DFT results

Formula  Case  Method  Remark  Result
a 5-layer stack of BN in Ab Ca Ac Cb Bc stacking  sites lettered from the bottom, anions in capitals  rev-vdW-DF2  not checked against measurements  lattice constant (fixed at the lone layer's) 2.509 Å; interlayer binding energy (per interface) 21.24 meV/Å²; electrostatic potential step (vacuum above minus below) 4.8 mV; out-of-plane 2D polarization (positive upward) 0.043 pC/m
5-layer stack of MoS2 in AbA BcB CbC AcA CbC stacking  stacking sequence read from the bottom up, capital letters denote anions  optB86b-vdW  not checked against measurements  lattice constant (fixed at the lone layer's) 3.161 Å; interlayer binding energy (per interface) 25.26 meV/Å²; electrostatic potential step (vacuum above minus below) -59.1 mV; out-of-plane 2D polarization (positive upward) -0.523 pC/m
a 6-layer stack of WSe2 in AbA BcB AbA BcB AbA BcB stacking  sites lettered from the bottom, anions in capitals  rev-vdW-DF2  not checked against measurements  lattice constant (fixed at the lone layer's) 3.299 Å; interlayer binding energy (per interface) 22.49 meV/Å²; electrostatic potential step (vacuum above minus below) -53.3 mV; out-of-plane 2D polarization (positive upward) -0.472 pC/m
stack of α-In2Se3 (fourfold side up), α-In2Se3 (fourfold side down) and α-In2Se3 (fourfold side down) (bottom to top) in AcBbA CbBaC AbBcA stacking  stacking sequence read from the bottom up, capital letters denote anions  rev-vdW-DF2  not checked against measurements  lattice constant (fixed at the lone layer's) 4.057 Å